Relaxed structures from a DFT study of Er on Ga's site in Ga3AlAs4 (P-43m)

They can include metastable forms and reference structures, such as a clean host or a free molecule. Learned potentials proposed many of the starting structures, and made any amorphous part.

A periodic cell (Al6As24ErGa17, charge +1, net moment 1 μB), relaxed in DD-RSH-CAM with forces of up to 0.10 eV/Å left:
48
Lattice="-5.6712 -5.6712 5.6712 -5.6712 5.6712 5.6712 -5.6712 0 -11.3425" pbc="T T T"
As -7.179 1.283 -7.028
Ga -8.484 -2.868 -5.717
Al -5.682 -0.047 -5.665
Ga -8.544 2.803 -5.683
As -9.858 -4.381 -4.375
As -7.075 -1.471 -4.257
As -9.96 1.4 -4.265
As -4.26 1.377 -4.267
Ga -2.829 -0.028 -2.85
Ga -8.411 0.074 -2.91
Ga -11.342 2.843 -2.855
Ga -5.662 -2.836 -2.798
Er -11.182 -2.685 -2.689
As -12.748 1.398 -1.47
As -4.244 -1.42 -1.416
As -7.035 1.451 -1.417
As -9.93 4.254 -1.436
As -9.593 -1.087 -1.093
Al -5.652 -0.005 -0.019
Ga -8.507 2.843 -0.033
Ga -8.427 -2.91 0.064
Al -11.387 0.086 0.068
As -12.742 -1.467 1.377
As -7.052 -1.388 1.434
As -4.242 1.396 1.388
As -9.904 1.46 1.436
As -7.083 4.254 1.386
Ga -5.684 -2.866 2.837
Ga -11.302 -2.831 2.802
Ga -14.155 -0.053 2.798
Ga -2.876 -0.065 2.813
Ga -8.501 0.009 2.831
Ga -5.663 2.824 2.772
As -7.091 -4.284 4.239
As -9.934 -1.407 4.222
As -12.753 1.382 4.231
As -7.078 1.448 4.213
As -4.253 4.216 4.203
As -4.285 -1.455 4.255
Ga -8.53 -2.856 5.611
Al -5.691 0.019 5.614
Al -5.678 5.612 5.611
Al -11.339 -0.013 5.653
Ga -8.5 2.823 5.664
As -7.172 -1.346 6.96
As -9.953 1.426 7.061
As -7.085 4.243 7.066
Ga -8.544 0.007 8.465
